With r2SCAN, we obtain for LiMgPtBi (F-43m) a C44 of 33.41 GPa, a ν (Hill average) of 0.385, a speed of sound (longitudinal, polycrystalline) of 3.343 km s⁻¹, a shear sound speed (polycrystalline) of 1.448 km s⁻¹ and a θD^el of 184.7 K.
With PBEsol, we obtain for Mn4Co3Pd (P4/mmm) a shear modulus (VRH average) of 98.33 GPa, a Hill-averaged Young's modulus of 253.1 GPa, a C11 of 299.1 GPa, a C12 of 145.2 GPa, a C13 of 152.3 GPa and a C33 of 286.7 GPa.
With AM05, we obtain for Hf4Pt2In5 (P2/m) an average DOS within approximately ±0.4 eV of the Fermi level of 0.494 states/eV per atom.
Calculations on W2CoNiAl4 (P4/mmm) with MACE-MPA-0 (machine-learned potential) yield a volume of 13.3 Å3/atom.
With PET-MAD-S 1.6 (machine-learned potential), we obtain for SnZn4SeTe4 (I4/mmm) a C44 of 29.65 GPa, a ν (Hill average) of 0.263, a speed of sound (longitudinal, polycrystalline) of 3.799 km s⁻¹, a shear sound speed (polycrystalline) of 2.154 km s⁻¹ and a θD^el of 246.6 K.
Calculations on Pb5SnS3Te3 (P3m1) (-1.2% uniaxial strain along [0001]) with r2SCAN yield an energy relative to the unstrained structure of 0.642 meV/atom and a uniaxial stress (tension positive) of -0.554 GPa.
Calculations on Cu3AsS2Se2 (Fmm2) (under biaxial strain of +0.8% in the (100) plane) with PBEsol yield a volume of 19.5 Å3/atom.
With HSE06, we obtain for BaZrSn2O6 (P4mm) (remark: doubtful: it includes the strain energy of another functional's geometry) a formation energy of -2.37 eV per atom.
With PBEsol, we obtain for BaSrCaFeSe6 (P42/mmc) an average DOS within approximately ±0.4 eV of the Fermi level of 0.799 states/eV per atom, a spin polarization P close to the Fermi level of -37.36 % and a largest local magnetic moment (spin contribution) of 1.857 Bohr magnetons.
With PBEsol+D3(BJ), we obtain for ZnInGaSe3Te (P1) (under uniaxial strain of -2.4% in the [100] direction) a hole effective mass mh* harmonically averaged over directions of 0.262 m0.
Calculations on NiMn2TiO6 (R3) with r2SCAN (remark: doubtful) yield an electron effective mass m* of 5.73 m0.
Calculations on ScTiCu4In2 (P4/mmm) (ordered P4/mmm structure with 100% unlike-atom pairs) with PBEsol yield a calculated E_gap of 0.00 eV.
With HSE06, we obtain for RuIn2 (P4/mmm) a volume of 20.9 Å3/atom.
With mBEEF, we obtain for GdSc2ZnN (P4/mmm) an average DOS within approximately ±0.2 eV of the Fermi level of 0.661 states/eV per atom, a spin polarization P close to the Fermi level of -32.77 % and a largest local magnetic moment (spin contribution) of 6.980 Bohr magnetons.
With SevenNet-l3i5 (machine-learned potential), we obtain for HfZr (P-6m2) (+2% biaxial strain in the (0001) plane) a minimum optical phonon frequency ω_min at the Γ point (imaginary modes negative) of 72.31 cm-1.
With r2SCAN, we obtain for ScPt2Ga7 (I4/mmm) a volume of 17.3 Å3/atom.